Calculated properties

[MS1] rhombohedral LaCuO₃, Lu_La defect, 1 in 8: density of states within about 0.4 eV of the Fermi level = 0.244 states/eV per atom
[DFT (LDA)] GaCl (C2/m), sheet, 2 layers: electron effective mass = 0.52 electron masses
[optB86b-vdW] WMoS3Se, sheet (remark: doubtful): ionization energy = 6.04 eV
[DFT (r2SCAN)] V₂Ir₃Al (110) (P4/mmm, #123), 3.9 Å film: surface energy = 2.88 J/m²
[optB88-vdW] Ba2PbB6O12 (R-3): calculated widest gap near the Fermi level = 4.108 eV, calculated gap between filled and empty levels = 4.108 eV
[DFT (PBEsol)] Ta₄V₃Rh (P4/mmm, #123), W_Ta defect, 1 in 16: density of states within about 0.4 eV of the Fermi level = 1.031 states/eV per atom
[PBEsol+D3(BJ)] HgSn3SbAs (P21/m), (100) surface, 8.7 Å film: density of states within about 0.2 eV of the Fermi level = 0.359 states/eV per atom
[HSE12] NiCu₂Sn₄ (010) (C2/m, #12), 10.3 Å film: work function = 4.46 eV
[DFT (PBEsol)] NiAu₅, slab model of the (100) surface, about 13 Å thick ({100} on the underlying tetragonal axes), with Cu for the outermost Au: work function = 4.74 eV
[DFT (PBEsol)] BaAlGaSe₄ (Ama2, #40) (remark: doubtful: two programs disagree under PBEsol): hole mass (harmonic mean over directions) = 0.559 m_e
[hybrid DFT (HSE06)] In4P2AsSb (P3m1) (remark: doubtful: the run may have ended in a false, metastable or unconverged electronic or spin state): calculated band gap = 0.23 eV
[DFT (PBEsol)] MgCdZnSeS2 (C2): static dielectric constant = 8.8
[DFT (PBEsol)] Zn₂SiO₄ (100) (I-42m, #121), 4.7 Å film: calculated band gap = 2.77 eV; vs expt.: bulk Zn2SiO4 (willemite, R-3): band gap 5.4 eV
[EAM (force field)] TaMo₆ (100) (I4/mmm, #139), 7.9 Å film: surface energy = 2.48 J/m²
[hybrid DFT (HSE06)] Al2AsSb (R-3m), (010) surface, 7.6 Å film: work function = 4.72 eV
[HSE12s] tetragonal YC₂, Na_Y defect, 1 in 8: density of states within about 0.4 eV of the Fermi level = 0.208 states/eV per atom